Crystal & Space group & System & Functional & Remark & Result \\
\hline
interstitial Ni in amorphous Zr$_{2}$Al$_{2}$O$_{7}$ & - & q = +2, midgap Fermi level, mean over the most stable site in each supercell & PBEsol on r2SCAN geometries & not checked against measurements; a learned potential made the glass & solution energy (against bulk Ni) 1.68 eV; solution energy (against a free Ni atom) -3.78 eV \\
α-quartz SiO2 & P3221 & B on Si's site next to S on O's site, charge +2, spin 1/2, about C1 symmetry, nucleus: Si with 3 O at 1.58 to 1.60 Å and 1 S at 2.36 Å, 2.36 Å from the atom with the most spin & PBEsol on HSE06 geometries & - & net spin on the atom (in its Voronoi cell) 0.002 electrons \\
hydroxylated bixbyite Y$_{2}$O$_{3}$(111), with 3.1 bridging OH per nm², after replacing 1.0 OH per nm² by Br & - & periodic surface cell, 1.94 nm² in area & RPBE//r2SCAN+rVV10 & - & shift of the vacuum level from the unmodified surface (against the potential deep in the slab) 0.76 eV \\
orthorhombic Hf0.5Zr0.5O2(100) on amorphous SiO2 & - & added F atom (bonded to 1 Zr at 2.15 Å and 1 Hf at 2.16 Å with an angle of 108°; 0.8 Å into the orthorhombic Hf0.5Zr0.5O2 from the interface) at an O vacancy with added 2 F (charge 0; 0.7 Å into the orthorhombic Hf0.5Zr0.5O2 from the interface) in a stack & PBEsol ΔSCF on HSE06 geometries & atoms' shifts narrowly missed their lab check; one small model of the interface; the alloy is an ordered stand-in & core-level F 1s binding energy (from the valence band maximum of orthorhombic Hf0.5Zr0.5O2, calibrated to one measured line) 683.47 eV \\
diamond cubic Si & Fd-3m & Cd on Si's site, net spin 3 μB at charge +1 and 2 μB at charge 0 & HISS & the spin is unsure; this method missed its lab check & transition level above valence band (+1/0) 0.32 eV; transition level below conduction band (+1/0) 1.10 eV \\
amorphous In-Ga mixed oxide with a molar In-to-Ga ratio of 2:1 & - & In atom (neighbours O at 2.06, 2.07, 2.29 and 2.39 Å; H at 1.72 Å; nearest metal In at 3.17 Å; 1.72 Å from the defect) at an O vacancy holding two H (charge 0; as two H on metals; the missing O was bonded to 2 In and 1 Ga; nearest metals Ga at 1.9 Å, In at 2.0 Å, In at 2.1 Å, In at 3.4 Å and In at 3.8 Å) & HSE06 on r2SCAN geometries & such values missed their lab check, which had only other elements; a learned potential made the glass; the structure isn't a minimum in HSE06; includes a lasting rearrangement of the glass & quadrupole coupling C_Q of ¹¹⁵In -439 MHz; field-gradient asymmetry η 0.69 \\
β-N$_{4}$Si$_{3}$ & - & Ir at the Si position, charge -1, spin 1, about Cs symmetry, nucleus: N with 2 Si at 1.66 to 1.67 Å and 1 Ir at 1.94 Å, 1.94 Å from the atom with the most spin & PBEsol on HSE06 geometries & the ground state is unsure & isotropic ¹⁴N hyperfine coupling a 6.54 MHz; axial ¹⁴N hyperfine coupling b (A∥ = a + 2b) -2.62 MHz; quadrupole coupling eQVzz/h of ¹⁴N -1.36 MHz; net spin on the atom (in its Voronoi cell) 0.230 electrons \\
Zn diffusion along the coincidence interface of Rh(111) with N-terminated TiN(111) & - & matched at 16:13 surface cells, rotated by 13.9°, TiN strained by -0.4% and -0.4% & r2SCAN & this method missed its lab check; an idealized interface & segregation energy from its most stable site in bulk Rh (negative if bound) -0.37 eV \\
monoclinic O$_{2}$Zr & P2$_{1}$/c, #14 & C at the O position, 3-fold Zr-coordinated O site, mean distance 2.09 Å, total magnetic moment 1 μB for q = +1 and 0 μB for q = 0, metastable configuration for q = 0 & HISS & one charge is never the lowest (negative U) & mass-weighted displacement ΔQ between the charge states (+1/0) 1.87 amu^½ Å; largest displacement of an atom between the charge states (+1/0) 0.12 Å \\
gaseous SrH2 & - & name: strontium dihydride & binary-encounter-Bethe (BEB) theory on G0W0 levels//ωB97X-D3(BJ) & this method missed its lab check & peak total electron-impact ionization cross section 7.29 Å² \\
amorphous In-Ga mixed oxide with a molar In-to-Ga ratio of 3:1 & - & O atom (bonded to 1 In and 2 Ga; 3.21 Å from the defect) at an O vacancy (charge 0; the missing O was bonded to 2 In and 2 Ga; nearest metals Ga at 1.7 Å, In at 2.3 Å, Ga at 2.4 Å, In at 2.5 Å and Ga at 3.5 Å) & r2SCAN & not checked against measurements; a learned potential made the glass; the structure isn't a minimum in HSE06; it may ionize in a larger cell; with the core hole its sign may differ & initial-state O 1s binding-energy shift (relative to its element's mean in the defect-free film) -0.09 eV; initial-state O 1s binding-energy shift (relative to the same atom without the defect) -0.19 eV \\
bixbyite In2O3 & Ia-3 & Cd on In's site, charge +1, spin 1, on the In site with 6 O at a mean 2.19 Å, about C2 symmetry, nucleus: In with 6 O at 2.13 to 2.19 Å, 2.19 Å from the atom with the most spin, mean of 2 alike & PBEsol on HSE06 geometries & a lower, rearranged state exists & quadrupole coupling eQVzz/h of ¹¹⁵In -95.5 MHz; net spin on the atom (in its Voronoi cell) -0.004 electrons \\
wurtzite AlN & P63mc & Y on Al's site next to interstitial N, in its lowest form at each charge & r2SCAN & not checked against measurements & lowest principal value of the elastic dipole (positive if it expands the crystal) (charge 0) 17.2 eV; middle principal value of the elastic dipole (positive if it expands the crystal) (charge 0) 34.4 eV; highest principal value of the elastic dipole (positive if it expands the crystal) (charge 0) 36.6 eV \\
gaseous GaC6H16NO in the saturated vapor over solid Ga2(C2H6NO)2(Et)4 (C2H6NO has SMILES NCC[O-]) & - & molecular crystal, space group P21/c, Z = 2 in the primitive cell, hypothetical structure based on the Al analogue & r2SCAN-D4//rev-vdW-DF2 & the same calculation in rev-vdW-DF2 missed its lab check on differences between like compounds; melting and decomposition are ignored; this method overstates metal-organics' vapor pressures, on average over tenfold; the molecule's bonding changes as it leaves the crystal & mole fraction (at the temperature where the vapor pressure is 1 Torr) 0.11 \\
Te-I & - & interstitial Ti & HSE06 & a lower state may be missing; a further charge may be stable; this method missed its lab check & lowest stable charge 0.00 e \\
free-standing (101) slab of tetragonal (P42/nmc) HfO$_{2}$ with 6 cation layers & - & indexed on a 3.6 × 3.6 × 5.2 Å cell, with 2 H2O taken up on each face, doped with 1 Ti for Hf per 45 Å² cell, dopants in the second cation layer at the face with the lower vacuum level before doping & one-shot HSE06 on r2SCAN+rVV10 orbitals and geometries & not checked against measurements; the doped film is only metastable & solution energy (taking up rutile TiO2 and giving off monoclinic HfO2) 0.010 eV per Ti \\
amorphous phase of In-Ga-Zn-O with 2:3:1 cation stoichiometry & - & Zn atom (bonded to 4 O; 3.73 Å from the defect) at interstitial H (charge -1; as a hydroxyl; nearest metals Zn at 2.4 Å, Ga at 2.6 Å, In at 2.7 Å, In at 2.8 Å and Ga at 3.0 Å) & HSE06 on r2SCAN geometries & such values missed their lab check; a learned potential made the glass; it may ionize in a larger cell; metals trap two of the electrons, and in HSE06 such forms are almost never as stable as charge +1 & quadrupole coupling C_Q of ⁶⁷Zn 22.0 MHz \\
nitrided SiO$_{2}$ on the 4H-SiC{0001} faces & - & C atom (bonded to 4 Si at 1.81 to 1.87 Å; 2.8 Å from the defect's centre; 1.5 Å into the 4H-SiC from the interface at the Si face (0001) of 4H-SiC) at interstitial H (charge -1; 0.7 Å into the amorphous SiO2 from the interface at the Si face (0001) of 4H-SiC) in a stack & PBEsol ΔSCF on HSE06 geometries & atoms' shifts narrowly missed their lab check; one small model of the interface & core-level C 1s binding-energy shift (relative to the mean line inside the 4H-SiC without the defect) -0.92 eV; initial-state part of the C 1s shift (relative to the mean line inside the 4H-SiC without the defect) -1.06 eV; final-state (screening) part of the C 1s shift (relative to the mean line inside the 4H-SiC without the defect) 0.14 eV \\
clean (111) surface of platinum & - & Ta atom (in Cl4Ta; bonded to 4 Cl, and to 3 Pt of the surface) of the adsorbed product of the step TaCl5 → TaCl4* + Cl*, adsorbate coverage of 0.94 per nm² & PBEsol ΔSCF on r2SCAN+rVV10 geometries & its lab check passed, but had no case like this; the program warned about the relaxation's electronic state; its calibration, in a metal, may not carry over; the product may have lower forms; less sure for a transition metal in a compound & core-level Ta 4f7/2 binding energy (from the Fermi level, calibrated to one measured line) 24.40 eV \\
rhombohedral LaAlO3 & R-3c & N on O's site, net spin 0 μB at charge +3 and 1 μB at charge +2, in a metastable form at charge +3 & r2SCAN & one charge is never the lowest (negative U); one charge would lose its carrier to a band; one vibration describes it poorly; such values missed their lab check & effective phonon energy (charge +3, along the +3/+2 configuration coordinate) 47 meV; effective phonon energy (charge +2, along the +3/+2 configuration coordinate) 35 meV \\
In2O3 (Ia-3) with Hf on 1.56% of the In sites (4.8×10²⁰ cm⁻³) & - & periodic array of neutral dopants, site beside 6 O, at the undoped r2SCAN lattice, site symmetry 2, no spin-orbit coupling & TASK on r2SCAN geometries & not checked against measurements; another form is close in energy, and other methods may prefer it & number of free electrons per dopant 1 \\
Cd-substituted wurtzite ZnO (8.33% cation-site substitution) & - & (0001) layer biaxially strained by +1%, one Zn$_{44}$Cd$_{4}$O$_{48}$ quasirandom cell, no configurational averaging & PBEsol & not checked against measurements; the gap is narrow, which makes responses unsure & electromechanical coupling kt² 9.5 % \\
gaseous CoMe2 & - & name: dimethylcobalt & binary-encounter-Bethe (BEB) theory on G0W0 levels//ωB97X-D3(BJ) & not checked against measurements & electron-impact ionization rate coefficient (Maxwellian electrons, kT = 2 eV) 3.2e-16 m³/s; electron-impact ionization rate coefficient (Maxwellian electrons, kT = 3 eV) 2.3e-15 m³/s; electron-impact ionization rate coefficient (Maxwellian electrons, kT = 5 eV) 1.4e-14 m³/s; electron-impact ionization rate coefficient (Maxwellian electrons, kT = 10 eV) 7.1e-14 m³/s \\
alpha-Al2O3 & R-3c & Si on Al's site next to Y on Al's site, charge 0, spin 1/2, about C3 symmetry, nucleus: O with 2 Al at 1.77 to 1.79 Å and 1 Y at 2.17 Å, 2.35 Å from the atom with the most spin, mean of 3 alike & HSE06 & this charge is never the stable one & principal ¹⁷O hyperfine value (smallest in size) -66.9 MHz; principal ¹⁷O hyperfine value (middle in size) -67.3 MHz; principal ¹⁷O hyperfine value (largest in size) -114 MHz; core-polarization part of the isotropic ¹⁷O hyperfine coupling 11.8 MHz \\